MoAs (Cmcm); AM05; density of states within about 0.2 eV of the Fermi energy: 0.879 states/eV per atom; Fermi-surface average of vF: 4.178 10⁵ m/s
hexagonal Al₃ZnY₃Si₂ (No. 189); r2SCAN+SOC; density of states within about 0.2 eV of the Fermi energy: 0.357 states/eV per atom
tetragonal AlRuW₂ (No. 139); r2SCAN; density of states within about 0.2 eV of the Fermi energy: 0.721 states/eV per atom; Fermi-surface average of vF: 4.464 10⁵ m/s; polarization-averaged intraband plasma energy: 5.691 eV; in-plane Drude plasma frequency: 6.064 eV; free-carrier plasma energy in the c direction: 4.861 eV; orientation-averaged ρλ product: 8.904 10⁻¹⁶ Ω m²
Cu2Sb-type MnAlGe (P4/nmm), -2% uniaxial strain along [001]; r2SCAN; density of states within about 0.2 eV of the Fermi energy: 0.327 states/eV per atom; spin polarization near EF: 43.86 %; largest local magnetic moment (spin contribution): 2.564 μB; strain energy Es: 4.518 meV/atom; uniaxial stress (tension positive): -5.051 GPa [experimental value: unstrained MnAlGe (Cu2Sb type, P4/nmm): ordered moment 1.7 μB (for Mn, M(I) site)]
tetragonal AlBaSr₂ (No. 99), with the lattice vectors of Sr₂CaAl; r2SCAN; density of states within about 0.2 eV of the Fermi energy: 0.789 states/eV per atom; Fermi-surface average of vF: 2.922 10⁵ m/s
tetragonal AlAu₂Zn (No. 123); r2SCAN+SOC; density of states within about 0.2 eV of the Fermi energy: 0.216 states/eV per atom; Fermi-surface average of vF: 13.08 10⁵ m/s
orthorhombic CuNiRuTa (No. 47); r2SCAN; density of states within about 0.2 eV of the Fermi energy: 0.231 states/eV per atom; polarization-averaged intraband plasma energy: 2.885 eV; orientation-averaged ρλ product: 32.16 10⁻¹⁶ Ω m²
hexagonal Rh₂Ti (No. 194); PBEsol; density of states within about 0.2 eV of the Fermi energy: 0.581 states/eV per atom; polarization-averaged intraband plasma energy: 3.990 eV; in-plane Drude plasma frequency: 3.279 eV; free-carrier plasma energy in the c direction: 5.125 eV; orientation-averaged ρλ product: 13.50 10⁻¹⁶ Ω m²; basal-plane ρλ: 21.34 10⁻¹⁶ Ω m²
AlB2-type ScB2 (P6/mmm), +1.6% biaxial strain in the (0001) plane, other dimensions held; r2SCAN; density of states within about 0.2 eV of the Fermi energy: 0.279 states/eV per atom; Fermi-surface average of vF: 6.246 10⁵ m/s; strain energy Es: 7.863 meV/atom; mean in-plane stress (negative in compression): 8.471 GPa
orthorhombic W₂TiTa (No. 44); MS2; density of states within about 0.2 eV of the Fermi energy: 0.879 states/eV per atom; Fermi-surface average of vF: 4.316 10⁵ m/s
tetragonal BiTl₃Se₄ (No. 139); r2SCAN; density of states within about 0.2 eV of the Fermi energy: 0.439 states/eV per atom
rhombohedral TiGa₂In₂N₅ (No. 160); TASK; density of states within about 0.2 eV of the Fermi energy: 0.072 states/eV per atom; spin polarization near EF: 65.76 %; largest local magnetic moment (spin contribution): 0.642 μB
rhombohedral Ga₃RuMg₂ (No. 166); HSE06; density of states within about 0.2 eV of the Fermi energy: 0.280 states/eV per atom; Voigt–Reuss–Hill shear modulus: 63.63 GPa; E_VRH: 158.2 GPa; stiffness matrix element C11: 160.1 GPa; stiffness matrix element C12: 56.02 GPa; stiffness matrix element C13: 66.35 GPa
rhombohedral ordered Sn₂.₅Si₀.₅Pb₂ (No. 160); LDA; density of states within about 0.2 eV of the Fermi energy: 0.130 states/eV per atom
NbPtAl2 (P4/mmm), -1.5% uniaxial strain along [001]; WC; density of states within about 0.2 eV of the Fermi energy: 0.440 states/eV per atom; Fermi-surface average of vF: 4.445 10⁵ m/s; strain energy Es: 0.516 meV/atom; uniaxial stress (tension positive): -0.661 GPa
cubic Cu₂P (No. 225); PBEsol; density of states within about 0.2 eV of the Fermi energy: 0.383 states/eV per atom; Fermi-surface average of vF: 7.931 10⁵ m/s; Voigt–Reuss–Hill shear modulus: 51.20 GPa; E_VRH: 136.8 GPa; stiffness matrix element C11: 191.2 GPa; stiffness matrix element C12: 113.3 GPa
ZrTiC (Pmmn); r2SCAN; density of states within about 0.2 eV of the Fermi energy: 0.659 states/eV per atom; polarization-averaged intraband plasma energy: 3.269 eV; orientation-averaged ρλ product: 13.65 10⁻¹⁶ Ω m²
tetragonal Sc₃BC₃ (No. 123); PBEsol; density of states within about 0.2 eV of the Fermi energy: 0.307 states/eV per atom
trigonal AlIn₂NAs₂ (No. 156); LAK; density of states within about 0.2 eV of the Fermi energy: 0.089 states/eV per atom
trigonal Ga₂Cu₂HfMg (No. 164); r2SCAN+D3(BJ)-ATM+SOC; density of states within about 0.2 eV of the Fermi energy: 0.253 states/eV per atom
tetragonal La₂PTe (No. 123), with the lattice vectors of La₂AsTe; LDA; density of states within about 0.2 eV of the Fermi energy: 0.347 states/eV per atom; Fermi-surface average of vF: 7.640 10⁵ m/s
trigonal GaGeSb (No. 164); MS1; density of states within about 0.2 eV of the Fermi energy: 0.055 states/eV per atom
rhombohedral Rh₃PtCa₂ (No. 166); PBEsol; density of states within about 0.2 eV of the Fermi energy: 0.817 states/eV per atom; Voigt–Reuss–Hill shear modulus: 65.89 GPa; E_VRH: 171.8 GPa; stiffness matrix element C11: 231.4 GPa; stiffness matrix element C12: 110.0 GPa; stiffness matrix element C13: 92.31 GPa
hexagonal AlAuHf (No. 194); v2-sregTM; density of states within about 0.2 eV of the Fermi energy: 0.711 states/eV per atom